Calculated properties

Formula & Space group & Functional & Remark & abs(P(E$_{F}$)) [%] & FM stabilisation energy against the most favourable competing order [meV per magnetic atom] \\
\hline
Mn$_{3}$ZnC & Pm-3m & r2SCAN & the magnetic order is undecided & 13 & 2 \\